Calculated properties

[B3LYP, of the electrons alone, at long wavelengths] PbSc₂O₄ (No. 62): n_max − n_min = 0.105, index of refraction (n) = 2.276
[r²SCAN] spinel MnSc₂S₄: mass per unit volume = 3.04 g/cm³, decomposition energy (negative if stable) = -14 meV per atom, E_coh = 5.20 eV/atom; vs observed: density = 3.03 g/cm³ (spinel, X-ray density, X-ray diffraction)
[r²SCAN] ZnGeTeO6 (P312), (0001) surface: ionization potential = 7.90 eV
[r2SCAN+rVV10] Sr₂GeI₂ (No. 11): shear modulus = 16 GPa, E = 39 GPa
[HSE06] ordered Ta₀.₅Nb₀.₅O₂ (No. 12), temperature: 300: phonon thermal conductivity along c at 300 K from Boltzmann transport calculations with the HSE06 hybrid functional = 9.78 W m-1 K-1
[r2SCAN+U] Mn5Ti4O18 (C2/m) (remark: the magnetic order is undecided): net spin moment = 0.33 μ_B/atom
[r2SCAN+rVV10] Pt₃B₈S₁₄ (No. 147): net spin moment = 0.00 μ_B/atom
[r²SCAN] SrCu₉Zn₄ (No. 140): net spin moment = 0.00 μ_B/atom